Calculated properties

N2O* dissociation to NO* + N* on Cl/Ru(0001) with 5.9 Cl atoms/nm², periodic surface cell of 1.02 square nanometres
functional: harmonic transition-state theory on RPBE//rev-vdW-DF2
log10 of the forward rate constant in s⁻¹ at 200 °C: 8.0
log10 of the forward rate constant in s⁻¹ at 300 °C: 8.7
log10 of the forward rate constant in s⁻¹ at 400 °C: 9.2
300 °C reverse rate constant per site at unit coverages, log10(k/s⁻¹): -5.2
log10 of the unblocked reaction probability per gas-surface encounter at 300 °C (no blocking by the layer): -5.6

the reaction MoO2I2* + Al* → MoO2I* + AlI* on Mo(111)
functional: harmonic transition-state theory on r2SCAN+rVV10//rev-vdW-DF2
remark: the same calculation in rev-vdW-DF2 missed its lab check on barriers; a bond is so stretched that an adsorbate may be little more than its pieces; the barrier may be far too high, as the path may not begin at the reactant's lowest pose
log10 of the site-normalized forward rate constant in s⁻¹ at unit coverages, 200 °C: 0.4
log10 of the site-normalized forward rate constant in s⁻¹ at unit coverages, 300 °C: 2.5
log10 of the site-normalized forward rate constant in s⁻¹ at unit coverages, 400 °C: 4.1

the reaction BHF2* → BF2* + H* on Rh(100)
functional: harmonic transition-state theory on RPBE//rev-vdW-DF2
remark: no saddle was found on the path
log10 of the forward rate constant in s⁻¹ at 200 °C: 13.0
log10 of the forward rate constant in s⁻¹ at 300 °C: 13.1
log10 of the forward rate constant in s⁻¹ at 400 °C: 13.1
300 °C reverse rate constant per site at unit coverages, log10(k/s⁻¹): 7.9
log10 of the reactive sticking coefficient at 300 °C: -1.9

the reaction CH2CHCHC* → CHCHCHC* + H* on Ir(100)
functional: harmonic transition-state theory on RPBE//rev-vdW-DF2
log10 of the forward rate constant in s⁻¹ at 200 °C: 10.7
log10 of the forward rate constant in s⁻¹ at 300 °C: 11.1
log10 of the forward rate constant in s⁻¹ at 400 °C: 11.4
300 °C reverse rate constant per site at unit coverages, log10(k/s⁻¹): 7.4